Computed values

Task: estimate the r2SCAN result for RuMgAs [P-62m].
Answer: interband imaginary permittivity ε″ at 3 eV 12 and interband imaginary permittivity ε″ at 5 eV 8.2

Q: What does r2SCAN give for Al2AuBa [Cmcm]?
A: The interband imaginary permittivity ε″ at 0.5 eV is 45, the interband imaginary permittivity ε″ at 0.75 eV is 33, the interband imaginary permittivity ε″ at 1 eV is 22, the interband imaginary permittivity ε″ at 1.25 eV is 20, the interband imaginary permittivity ε″ at 1.5 eV is 15 and the interband imaginary permittivity ε″ at 2 eV is 13.